DFT results

At the GGA-PBEsol level, a WC-type VN(11-20) slab (6.9 Å thin film) (remark: doubtful: it includes the strain energy of another functional's geometry) shows a surface energy γ of 3.54 J m-2.

According to rigid-ion Morse (force field), an ordered Mg0.75Zn0.25O(110) slab (P4/mmm) (10.6 Å thin film) has a surface energy γ of 1.08 J m-2.